Calculations on Mn₁₃(As₃O₆)₄(OH)₁₄ in P1̄ with r²SCAN+U+rVV10 yield a mass density of 3.35 g cm⁻³ and an energy above the lowest-energy combination of other phases of 7 meV/atom.